Calculated properties

IrSc3Y3Si2 (space group P-62m) was studied in r2SCAN, where its colour CIELAB (L*) equals 71, its colour CIELAB (a*) equals 0.00, its colour CIELAB (b*) equals 1 and its colour CIELAB (C*) equals 1. Bi4Pd3RhBa2 (space group P-4m2) was studied in r2SCAN+rVV10, where its colour CIELAB (L*) equals 69, its colour CIELAB (a*) equals 9, its colour CIELAB (b*) equals 4 and its colour CIELAB (C*) equals 10. Within r2SCAN, Al3AuHf2 (space group R-3m) is found to have a colour CIELAB (L*) of 78, a colour CIELAB (a*) of -2, a colour CIELAB (b*) of 5 and a colour CIELAB (C*) of 6. Within r2SCAN, CaGeSi (space group R-3m) is found to have a colour CIELAB (L*) of 73, a colour CIELAB (a*) of -1, a colour CIELAB (b*) of -5 and a colour CIELAB (C*) of 6. RhYbB4 (space group Pbam) was studied in r2SCAN, where its colour CIELAB (L*) equals 73, its colour CIELAB (a*) equals -1, its colour CIELAB (b*) equals 6 and its colour CIELAB (C*) equals 6. Within r2SCAN, CuPt2Ge (space group P4/mmm) is found to have a colour CIELAB (L*) of 76, a colour CIELAB (a*) of 2, a colour CIELAB (b*) of -4 and a colour CIELAB (C*) of 5. Within r2SCAN, Pt4Ca5Li4 (space group I4/m) is found to have a colour CIELAB (L*) of 75, a colour CIELAB (a*) of 3, a colour CIELAB (b*) of 8 and a colour CIELAB (C*) of 9. ZnAuCa2 (space group Amm2) was studied in r2SCAN, where its colour CIELAB (L*) equals 85, its colour CIELAB (a*) equals 4, its colour CIELAB (b*) equals 12 and its colour CIELAB (C*) equals 13.